Calculated properties

We ran r2SCAN+rVV10 on a neutral Si-on-Ta antisite in TaSiTe (P4/nmm) (24-atom cell, from the pure elements) and found that its energy of formation is 3.19 eV.
When a neutral V_Pt center in Mg3Y3Pt2Al (P31m) (pure-element reservoirs, 54-atom supercell) is calculated with HSE06 (remark: doubtful: it includes the strain energy of another functional's geometry), the energy of formation is 3.03 eV.
When a neutral V_La center (site 1 of 2) in La6Rh2CoAu (R3) (pure-element reservoirs, 30-atom supercell) is calculated with optB86b-vdW (remark: doubtful: it includes the strain energy of another functional's geometry), the energy of formation is 1.41 eV.
We ran rVV10 on a neutral V_Pd center (site 1 of 2) in ordered PdTeSe0.5S0.5 (P21) (pure-element reservoirs, 24-atom supercell) (remark: doubtful: it relaxed to a cell whose proportions differ from the given one's by over 8%) and found that its energy of formation is 1.01 eV.